DFT results

When Co2Te5 (C2/c) is calculated with r²SCAN, the mean Co Bader volume is 12.5 Å3 and the mean Te Bader volume is 27.6 Å3.

When intermetallic Sc₂NiRh (Fm3̄m) is calculated with r²SCAN, the mean Sc Bader volume is 10.5 Å3, the mean Ni Bader volume is 18.9 Å3 and the mean Rh Bader volume is 24.7 Å3.

We ran r²SCAN on AgCu2SbS4 (I-42m) and found that its mean Ag Bader volume is 21.3 Å3, its mean Cu Bader volume is 13.9 Å3, its mean Sb Bader volume is 20.2 Å3 and its mean S Bader volume is 24.3 Å3.

When intermetallic Y₄PtIn (F4̄3m) is calculated with r²SCAN, the mean Y Bader volume is 21.3 Å3, the mean Pt Bader volume is 38.4 Å3 and the mean In Bader volume is 38.3 Å3.

We ran r²SCAN on Sc₂NiCuC (scandium nickel copper carbide) (P4/mmm) and found that its mean Sc Bader volume is 11.0 Å3, its mean Ni Bader volume is 15.8 Å3, its mean Cu Bader volume is 23.4 Å3 and its mean C Bader volume is 12.6 Å3.

When W₂RhB₂ (tungsten rhodium boride) (P4/mbm) is calculated with r²SCAN, the mean W Bader volume is 12.8 Å3, the mean Rh Bader volume is 14.1 Å3 and the mean B Bader volume is 8.0 Å3.

When BaRh₃As₂ (barium rhodium arsenide) (C2/m) is calculated with r²SCAN, the mean Ba Bader volume is 26.5 Å3, the mean Rh Bader volume is 17.7 Å3 and the mean As Bader volume is 19.8 Å3.

We ran r²SCAN on Rh₂AuSi (rhodium gold silicide) (P4/mmm) and found that its mean Rh Bader volume is 15.2 Å3, its mean Au Bader volume is 17.8 Å3 and its mean Si Bader volume is 8.4 Å3.

When intermetallic Sc₂ZrAl₃ (Imma) is calculated with r²SCAN, the mean Sc Bader volume is 12.7 Å3, the mean Zr Bader volume is 18.1 Å3 and the mean Al Bader volume is 24.0 Å3.

We ran r²SCAN on Ti5Ru (P63/mmc) and found that its mean Ti Bader volume is 14.7 Å3 and its mean Ru Bader volume is 27.0 Å3.

When Hf₅P₆ (hafnium phosphide) (C2/m) is calculated with r²SCAN, the mean Hf Bader volume is 13.0 Å3 and the mean P Bader volume is 24.4 Å3.

We ran r2SCAN+rVV10 on C₄H₄O₃N₂ (P1̄) and found that its mean C Bader volume is 6.5 Å3, its mean H Bader volume is 2.8 Å3, its mean O Bader volume is 16.2 Å3 and its mean N Bader volume is 13.2 Å3.

When SrLa₂O₄ (strontium lanthanum oxide) (Pnma) is calculated with r²SCAN, the mean Sr Bader volume is 17.4 Å3, the mean La Bader volume is 18.7 Å3 and the mean O Bader volume is 15.5 Å3.

When Ti₅Nb₂O₁₄ (titanium niobium oxide) (Cmmm) is calculated with r2SCAN+U, the mean Ti Bader volume is 7.3 Å3, the mean Nb Bader volume is 9.0 Å3 and the mean O Bader volume is 12.6 Å3.

When tavorite-type V(PO₄)F is calculated with r2SCAN+U, the mean V Bader volume is 6.7 Å3, the mean P Bader volume is 2.7 Å3, the mean O Bader volume is 14.6 Å3 and the mean F Bader volume is 13.1 Å3.

We ran r²SCAN on intermetallic LaNi₄Al (Cmmm) and found that its mean La Bader volume is 19.7 Å3, its mean Ni Bader volume is 15.1 Å3 and its mean Al Bader volume is 7.8 Å3.